{"formula": "BaCdGa2Al", "sg": "I-4m2, tetragonal", "xc": "DFT (r2SCAN)", "average DOS within approximately ±0.2 eV of the Fermi level [states/eV per atom]": 0.299}
{"formula": "TiCu3", "sg": "P4/mmm, tetragonal", "xc": "DFT-LDA", "average DOS within approximately ±0.2 eV of the Fermi level [states/eV per atom]": 0.611, "avg. Fermi velocity v_F [10⁵ m/s]": 4.738}
{"formula": "NiCu4", "sg": "I4/m, tetragonal", "case": "biaxially strained by +1.2% in the (001) plane", "xc": "DFT-LDA", "average DOS within approximately ±0.2 eV of the Fermi level [states/eV per atom]": 0.429}
{"formula": "ordered Be2Zr0.5Ti0.5", "sg": "Immm, orthorhombic", "case": "biaxially strained by -1% in the (001) plane", "xc": "DFT (PBEsol)", "average DOS within approximately ±0.2 eV of the Fermi level [states/eV per atom]": 0.529, "strain energy per atom [meV atom⁻¹]": 2.156, "mean biaxial stress (tension positive) [GPa]": -2.962}
{"formula": "Nb6Cu3Ag", "sg": "Amm2", "case": "-2.25% biaxial strain in the (010) plane", "xc": "BLYP", "average DOS within approximately ±0.2 eV of the Fermi level [states/eV per atom]": 0.587}
{"formula": "Pd3Au", "sg": "I4/mmm", "case": "-2.25% biaxial strain in the (100) plane", "xc": "DFT (r2SCAN)", "average DOS within approximately ±0.2 eV of the Fermi level [states/eV per atom]": 1.413, "avg. Fermi velocity v_F [10⁵ m/s]": 2.496, "strain energy per atom [meV atom⁻¹]": 5.137, "mean biaxial stress (tension positive) [GPa]": -2.705}
{"formula": "BaPdZnAs2", "sg": "I-4m2, tetragonal", "xc": "rSCAN", "average DOS within approximately ±0.2 eV of the Fermi level [states/eV per atom]": 0.502}
{"formula": "BaSrAlGe", "sg": "Amm2, orthorhombic", "xc": "hybrid DFT (HSE06)", "average DOS within approximately ±0.2 eV of the Fermi level [states/eV per atom]": 0.375, "avg. Fermi velocity v_F [10⁵ m/s]": 3.779, "Voigt–Reuss–Hill shear modulus [GPa]": 21.50, "Young's modulus (Voigt–Reuss–Hill average) [GPa]": 52.07, "Poisson's ratio (Voigt–Reuss–Hill average)": 0.211, "longitudinal wave speed c_L in a polycrystal [km/s]": 3.824}